Computed values

Crystal, Space group, Functional, Remark, Result
vanadium disulfide, "Fmm2, orthorhombic", r²SCAN+rVV10, has imaginary modes, most negative vibrational frequency of the lattice -23 cm⁻¹
Pd2F5, "C2/c, monoclinic", r2SCAN meta-GGA, has imaginary modes, most negative vibrational frequency of the lattice -401 cm⁻¹
ScCuBaTeSe2, "Cmcm, orthorhombic", r²SCAN+rVV10, has imaginary modes, most negative vibrational frequency of the lattice -24 cm⁻¹; phonon cutoff frequency 255 cm⁻¹; highest LO phonon frequency at Γ 255 cm⁻¹
TaAuK2S4, "Fddd, orthorhombic", r²SCAN+rVV10, has imaginary modes, most negative vibrational frequency of the lattice -13 cm⁻¹; phonon cutoff frequency 430 cm⁻¹